DFT results

| crystal | symmetry | system | method | remark | result |
|---|---|---|---|---|---|
| HfTiPd<sub>6</sub> | P4/mmm, no. 123 | superlattice, 2/2 stacking | DFT (r2SCAN) | - | density of states within about 0.4 eV of the Fermi energy 0.616 states/eV per atom |
| B2 MoW | Pm-3m, no. 221 | superlattice, 1/1 stacking | DFT (PBEsol) | - | density of states within about 0.4 eV of the Fermi energy 0.538 states/eV per atom; isotropic shear modulus μ (Hill approximation) 144.0 GPa; polycrystalline Young's modulus (Hill) 373.0 GPa; ν<sub>H</sub> 0.295; longitudinal sound speed in the polycrystalline material 5.749 km s⁻¹; shear sound speed (polycrystalline) 3.099 km s⁻¹ |
| Ba<sub>3</sub>PtPd<sub>4</sub>Au<sub>4</sub> | C2/m, no. 12 | superlattice, 1/1 stacking | r2SCAN+SOC | - | density of states within about 0.4 eV of the Fermi energy 0.312 states/eV per atom |
| TiTaRuNi3 | R3m | - | DFT (r2SCAN) | - | density of states within about 0.4 eV of the Fermi energy 1.152 states/eV per atom |
| CuAl | Pm-3m | - | rSCAN | - | density of states within about 0.4 eV of the Fermi energy 0.300 states/eV per atom |
| RhAl<sub>2</sub>Cu<sub>2</sub> | P4/m, no. 83 | superlattice, 1/1 stacking | BEEF-vdW | - | density of states within about 0.4 eV of the Fermi energy 0.394 states/eV per atom |
| LaPrS<sub>2</sub>Cl<sub>2</sub> | P4mm, no. 99 | superlattice, 1/1 stacking | DFT (r2SCAN) | doubtful: the cell isn't fully relaxed | density of states within about 0.4 eV of the Fermi energy 0.574 states/eV per atom; electron spin polarization in an energy window around E<sub>F</sub> 90.25 %; maximum local spin moment 1.886 Bohr magnetons |
| rock salt cadmium(II) telluride | Fm-3m, no. 225 | - | hybrid DFT (HSE06) | - | density of states within about 0.4 eV of the Fermi energy 0.344 states/eV per atom |
| In2Al2N3P | R3m | - | MGGAC | - | density of states within about 0.4 eV of the Fermi energy 0.138 states/eV per atom |
| LaYMnRh<sub>2</sub> | Pmmm, no. 47 | superlattice, 1/1 stacking | MS2 | - | density of states within about 0.4 eV of the Fermi energy 0.747 states/eV per atom; electron spin polarization in an energy window around E<sub>F</sub> -17.11 %; maximum local spin moment 3.911 Bohr magnetons |
| 1T-VTe2 | P-3m1 | - | r2SCAN+D3(BJ) | - | density of states within about 0.4 eV of the Fermi energy 0.711 states/eV per atom; electron spin polarization in an energy window around E<sub>F</sub> 72.37 %; maximum local spin moment 1.596 Bohr magnetons |
| Cr<sub>4</sub>CoRh | F-43m, no. 216 | superlattice, 1/1 stacking | AM05 | - | density of states within about 0.4 eV of the Fermi energy 1.004 states/eV per atom |
| VIr<sub>2</sub> | C2/m, no. 12 | - | vdW-DF3-opt1 | - | density of states within about 0.4 eV of the Fermi energy 0.935 states/eV per atom |
| Ca<sub>2</sub>Ag<sub>3</sub>Ga | R-3m, no. 166 | - | OFR2 | - | density of states within about 0.4 eV of the Fermi energy 0.492 states/eV per atom |
| nickel monocarbide | Cmcm, no. 63 | - | MS-B86bl | - | density of states within about 0.4 eV of the Fermi energy 0.535 states/eV per atom |
| Mn<sub>2</sub>FeAl | P4/mmm, no. 123 | - | DFT (PBEsol) | - | density of states within about 0.4 eV of the Fermi energy 0.925 states/eV per atom; electron spin polarization in an energy window around E<sub>F</sub> 9.77 %; isotropic shear modulus μ (Hill approximation) 99.48 GPa; polycrystalline Young's modulus (Hill) 253.8 GPa; elastic modulus C<sub>11</sub> 358.9 GPa; elastic modulus C<sub>12</sub> 62.44 GPa |